Computed values

1. BeLiSbF$_{6}$ (space group P2$_{1}$): r²SCAN net moment 0.00 μB per atom
2. ferric fluoride (space group I4/mcm): r2SCAN linear response, Monte Carlo Néel temperature by linear response 528 K [experiment: FeF3 (rhombohedral, R-3c): Néel temperature 363.11 K (Mossbauer)]
3. Re$_{7}$Zr$_{4}$Si$_{6}$ (space group Im-3m), spin polarisation off: r²SCAN shear modulus 81 GPa, Young's modulus 218 GPa
4. Sn$_{2}$RhLa (space group Cmcm): r²SCAN net moment 0.00 μB per atom
5. NaLiMoO4 (space group I-4): r²SCAN net moment 0.00 μB per atom
6. RuFeNa$_{2}$O$_{4}$ (space group P2/m): r2SCAN+U volume 10.6 Å³ per atom
7. YTi2Si2C (space group P4/mmm): r²SCAN computed band gap 0.00 eV
8. orthorhombic bismuth manganese trioxide: HSE net moment 0.00 μB per atom [experiment: BiMnO3 (phase not stated): saturation moment per atom 0.72 μB (polycrystal, bulk)]
9. Hg$_{2}$Gd (space group P6/mmm): r²SCAN volume 24.1 Å³ per atom
10. NaY6CoI12 (space group R-3): r2SCAN+U+rVV10 largest atomic moment 1.37 μB, magnetisation 0.00 T
11. NbCuO$_{3}$ (space group C2/m), spin polarisation off: r²SCAN computed band gap 1.13 eV [experiment: NbCuO3 (monoclinic, C2/m): band gap 2.0 eV]
12. Y$_{3}$Li$_{3}$P$_{4}$ (space group R-3m): r²SCAN volume 18.8 Å³ per atom